Computed values

ωB97X-D3(BJ) predicts that the gas-phase proton-transfer reaction TaFI4 + HF → TaF2I3 + HI has a newly formed Ta–F bond distance in product 1 of 1.87 angstrom, a Ta–F Mayer bond order in the first product (new bond) of 1.07, a Ta Hirshfeld charge (first product) of 0.54 e, a length of the newly formed H–I bond in the second product of 1.61 angstrom and a second-product Mayer bond order for the newly created H–I bond of 0.99.